With r²SCAN+rVV10//rev-vdW-DF2, we obtain for the reaction Mo((CH3)3CN)2Cl2* → Mo(CH3C(CH2)(CH3)N)((CH3)3CN)Cl2* + H* on Mo(110) precovered with 6.8 N per nm² (1.75 nm² cell) (remark: the same calculation in rev-vdW-DF2 missed its lab check on clean surfaces' barriers; the surface itself rearranges; the layer rearranges into a higher form than its reference, and a lower one may exist) a transition-state energy relative to the separately adsorbed products of 1.44 eV and an apparent activation energy relative to the gas-phase reactant of -2.69 eV. Calculations on Si₂H₆* → 2 SiH₃* on Si-precovered Ru(0001) (11.8 Si/nm²) (1.02 nm² cell) with optB88-vdW//rev-vdW-DF2 (remark: the same calculation in rev-vdW-DF2 missed its lab check on clean surfaces' barriers; the surface itself rearranges; the layer rearranges into a lower form than its reference; the layer has a lower arrangement that the search missed; a lower path, on which other bonds change too, may exist) yield a transition-state energy relative to the separately adsorbed products of 2.44 eV.